Calculated properties

compound & symmetry & case & theory & remark & result \\
\hline
GaAs$_3$O$_9$ & Cc, no. 9 & - & r²SCAN & signs depend on the cell's orientation & piezoelectric strain coefficient (d11) -0.1 pC/N; piezoelectric strain coefficient (d12) 0.8 pC/N; piezoelectric strain coefficient (d13) 0.1 pC/N; piezoelectric strain coefficient (d15) 0.1 pC/N; piezoelectric strain coefficient (d24) -4.4 pC/N; piezoelectric strain coefficient (d26) 1.3 pC/N \\
ScMo$_2$O$_7$F & P2/c, no. 13 & positive charge carriers (holes) & HSE06 with spin–orbit coupling & - & Seebeck coefficient at 600 K (doping 1e+18 per cm³) 733 μV/K; Seebeck coefficient at 600 K (doping 1e+19 per cm³) 534 μV/K; Seebeck coefficient at 600 K (doping 1e+20 per cm³) 337 μV/K; Seebeck coefficient at 600 K (doping 1e+21 per cm³) 155 μV/K \\